Computed values

| compound | symmetry | case | method | remark | result |
|---|---|---|---|---|---|
| ordered Ta0.75Nb0.25NO | P1, triclinic | - | DFT-HSE06 | - | calculated band gap Eg 2.98 eV |
| NbVN2 | P3m1, trigonal | - | PET-MAD-S 1.6 (machine-learned potential) | - | bulk modulus K 225 GPa |
| BeZn4STe4 | I-4, tetragonal | - | DFT-PBEsol | - | calculated band gap Eg 1.74 eV |
| RbY2InS4 | P-6m2, hexagonal | ε_biax = -2% in the (11-20) plane | CHGNet 0.3.0 (machine-learned potential) | - | energy relative to the unstrained structure 3.149 meV/atom; mean in-plane stress (negative in compression) -0.912 GPa |
| ordered GaP0.8As0.2 | I-4m2, tetragonal | - | DFT-r2SCAN | - | formation enthalpy -0.50 eV atom⁻¹ |
| AgInSnSe4 | I-4 | - | DFT-r2SCAN | - | volume 28.7 Å^3/atom |
| ZnIn4As4Se | R3m, rhombohedral | - | DFT-r2SCAN | - | density ρ 5.457 g/cm^3; mean distance to the closest neighbouring atom 2.577 angstrom; unit cell dimension a 4.277 angstrom; c 52.06 angstrom; mean bond length between the Zn site and its 4 nearest neighbours 2.548 angstrom |
| Pb3Si4Ge7 | R3m, rhombohedral | - | PET-MAD-S 1.6 (machine-learned potential) | without LO-TO splitting | top zone-centre optical mode 387 cm^-1 |
| TiMo2Ga | P4/mmm | - | r2SCAN-L | - | volume 15.4 Å^3/atom |
| Ba2TcH7 | Cm | - | B1WC | - | calculated min. direct gap 2.875 eV |
| NaScPb2O6 | R3, rhombohedral | ε_biax = +0.5% in the (10-10) plane | DFT-PBEsol | - | volume 13.4 Å^3/atom |
| ScCuCoGa | F-43m, cubic | - | DFT-HSE06 | doubtful: a missing or small moment may come from starting with too little spin, or none | elastic stiffness constant C44 71.50 GPa |
| SrCuZn2In | Imm2 | on the lattice of SrAgZn2In | DFT-HSE06 | - | calculated band gap Eg 0.00 eV |
| MgZn3STe3 | R3m | - | DFT-r2SCAN | - | harmonic mean of the directional hole effective masses 0.309 m_e |
| LuInSe2 | R3m, rhombohedral | - | DFT-PBEsol | without LO-TO splitting | top zone-centre optical mode 165 cm^-1 |
| Cs2KOI | P4/mmm, tetragonal | - | TM | doubtful: the cell and its end members may not have kept one structure | alloy formation enthalpy from the Pm-3m parent compounds K3OI and Cs3OI 17.19 meV/atom |